LC-ωPBE predicts that Mg2NH (No. 227) has an onset of strong absorption (10 per μm) of 8.332 eV, a reflectance at 589 nm of 7.989 %, a refractive index at 589 nm of 1.788, an extinction coefficient at 589 nm of 0.000, a refractive index at 193 nm of 2.026 and an extinction coefficient at 193 nm of 0.000. r2SCAN+D3(BJ)-ATM gives a (100)-oriented surface of Pd4Au5 (No. 139) (8.5 Å film) a density of states within about 0.2 eV of the Fermi level of 0.748 states/eV per atom. HSE06 gives Bi substituting for Be (Bi_Be) in zinc-blende BeSe (No. 216) (1 in 27) (remark: doubtful) a net spin moment of the cell of 0.250 μB and a largest spin moment on one atom of 0.057 μB. r2SCAN+rVV10 gives a (110)-oriented surface of Sc2RhZn (No. 225) (4.6 Å film) a work function of 3.5 eV. PBEsol+DMFT predicts that L12 TiAl3 (No. 221) has a largest lasting moment of a d shell in the paramagnet of 0.175 μB and a largest instantaneous moment of a d shell of 1.656 μB. HSE06 predicts that Pb substituting for Sn (Pb_Sn) (site 2 of 2) in Ba4Sn3O10 (No. 139) (1 in 6) has a computed widest gap near the Fermi level of 2.697 eV and a computed gap between filled and empty levels of 2.697 eV. PBEsol gives AgAuAl2O4 (No. 187) a lowest optical phonon at the zone centre (negative if imaginary) of 59.89 cm⁻¹, a mean electronic relative permittivity of 7.370 and a long-wavelength refractive index (mean over directions) of 2.715. optB88-vdW gives BaAgI3 (C2/m) a computed band gap of 2.6 eV.